DFT results

CuInP₂S₆-type monolayer of CuYP₂S₆, relaxed from a polar start, dipole up | r²SCAN+rVV10 (remark: not checked against measurements; another form is lower than the polar one) | thickness between its outer atomic planes 3.40 Å | out-of-plane 2D polarization (positive upward) 4.3 pC/m | electrostatic potential step (vacuum above minus below) 0.486 V